1. gas-phase reaction Si(iBu)(NMe2)3 → Si(NMe2)3 + iBu: r2SCAN-D4//PBE0-D3(BJ) bond dissociation enthalpy at 298 K 332.8 kJ/mol